| formula | symmetry | method | result |
|---|---|---|---|
| tetragonal manganese palladium telluride (Mn₂Pd₉Te) | #123 | DFT (r2SCAN) | on-site magnetic moment m_Mn 4.20 Bohr magnetons; on-site magnetic moment m_Te 0.05 Bohr magnetons |
| orthorhombic MnNi₅ intermetallic | #65 | DFT (r2SCAN) | on-site magnetic moment m_Mn 3.53 Bohr magnetons |
| cubic plutonium oxide (PuO₃) | #221 | DFT (r2SCAN) | on-site magnetic moment m_Pu 2.26 Bohr magnetons; on-site magnetic moment m_O -0.24 Bohr magnetons |
| monoclinic francium iron chloride (Fr₃Fe₂Cl₈) | #12 | r²SCAN+U+rVV10 | on-site magnetic moment m_Fe 3.73 Bohr magnetons |
| monoclinic C₁₄H₁₄N₈NiO₂ | #14 | r²SCAN+rVV10 | on-site magnetic moment m_Ni 1.58 Bohr magnetons |
| orthorhombic Sc₂TaCo₃ intermetallic | #65 | DFT (r2SCAN) | on-site magnetic moment m_Sc -0.26 Bohr magnetons; on-site magnetic moment m_Ta -0.22 Bohr magnetons |
| orthorhombic VBaSeS₂ | #38 | DFT (r2SCAN) | on-site magnetic moment m_V 1.23 Bohr magnetons; on-site magnetic moment m_Se -0.14 Bohr magnetons |
| orthorhombic NiPt₂ intermetallic | #63 | DFT (r2SCAN) | on-site magnetic moment m_Ni 1.01 Bohr magnetons |
| cubic nickel palladium selenide (Ni₅PdSe₈) | #216 | DFT (r2SCAN) | on-site magnetic moment m_Pd -0.09 Bohr magnetons |
| tetragonal Ta₃Mn₄Al intermetallic | #123 | DFT (r2SCAN) | on-site magnetic moment m_Al -0.11 Bohr magnetons |
| monoclinic lithium cerium protactinium selenide (LiCePa₂Se₄) | #10 | DFT (r2SCAN) | on-site magnetic moment m_Ce -1.01 Bohr magnetons |
| trigonal hafnium zirconium nitride (HfZr₃N₂) | #164 | DFT (r2SCAN) | on-site magnetic moment m_Hf 0.04 Bohr magnetons; on-site magnetic moment m_Zr 0.06 Bohr magnetons |
| Ti2VPt9 | P4/mmm | DFT (r2SCAN) | on-site magnetic moment m_Ti 0.06 Bohr magnetons; on-site magnetic moment m_V 1.81 Bohr magnetons |
| tetragonal CrNi₁₄Zn intermetallic | #123 | DFT (r2SCAN) | on-site magnetic moment m_Cr -2.59 Bohr magnetons |
| tetragonal V₅MoAl₂ intermetallic | #115 | DFT (r2SCAN) | on-site magnetic moment m_Mo -0.08 Bohr magnetons |
| orthorhombic Ti₃TaMn₄ intermetallic | #47 | DFT (r2SCAN) | on-site magnetic moment m_Ta -0.28 Bohr magnetons |
| cubic Gd₃In intermetallic | #221 | DFT (r2SCAN) | on-site magnetic moment m_Gd 7.55 Bohr magnetons; on-site magnetic moment m_In -0.21 Bohr magnetons |
| rhombohedral neptunium americium oxide (NpAm₆O₁₂) | #148 | DFT (r2SCAN) | on-site magnetic moment m_Np 1.57 Bohr magnetons; on-site magnetic moment m_Am 5.29 Bohr magnetons |
| tetragonal RhPd₉Cu₂ intermetallic | #123 | DFT (r2SCAN) | on-site magnetic moment m_Rh 1.19 Bohr magnetons |
| tetragonal ZrMn₂Ni₉ intermetallic | #123 | DFT (r2SCAN) | on-site magnetic moment m_Zr -0.10 Bohr magnetons; on-site magnetic moment m_Mn 3.62 Bohr magnetons |
| trigonal cesium uranium vanadium chloride (CsUVCl₆) | #149 | r²SCAN+U+rVV10 | on-site magnetic moment m_U 2.68 Bohr magnetons; on-site magnetic moment m_V -2.49 Bohr magnetons |
| tetragonal Ni₆Pd₂Pt intermetallic | #136 | DFT (r2SCAN) | on-site magnetic moment m_Pd 0.27 Bohr magnetons; on-site magnetic moment m_Pt 0.31 Bohr magnetons |
| Th2Zn17-type Fe₁₇Y₂N₃ | - | DFT (r2SCAN) | on-site magnetic moment m_Y -0.14 Bohr magnetons; on-site magnetic moment m_N 0.04 Bohr magnetons |
| cubic nickel gold selenide (Ni₅AuSe₈) | #216 | DFT (r2SCAN) | on-site magnetic moment m_Au -0.04 Bohr magnetons |